La₂RuAlO₆ in P4/mmm, #123 (pressurized to 1.5 GPa) was studied in PBEsol (remark: doubtful), where its net magnetic moment μ equals 0.02 Bohr magnetons per atom.
BaMnSb₂ in I4/mmm, #139 (uniaxial [110] strain of +1.5%, laterally clamped) was studied in HSE06, where its net magnetic moment μ equals 0.00 Bohr magnetons per atom.
L11 CoPt in R-3m was studied in r2SCAN, where its net magnetic moment μ equals 1.10 Bohr magnetons per atom. Experimentally, CoPt (tetragonal, P4/mmm) has a saturation moment per atom of 1.18 μB (low temperature).
VPb₂ in P6₂22, #180 was studied in PBEsol, where its net magnetic moment μ equals 0.42 Bohr magnetons per atom.